First-principles data

| Formula | Theory | Remark | Nearest-neighbour distance to Cu at the preferred adsorption site [angstrom] | Height above the topmost atom of the clean surface at the most stable adsorption site [angstrom] | Bader charge at the preferred adsorption site [e] | abs(ms) of the adatom from Hirshfeld partitioning, lowest-energy adsorption site [Bohr magnetons] |
|---|---|---|---|---|---|---|
| one Co atom coadsorbed with 0.25 monolayer of I on Cu(111) | r2SCAN+rVV10 | the added element's arrangement is assumed | 2.41 | -0.28 | 0.47 | 1.92 |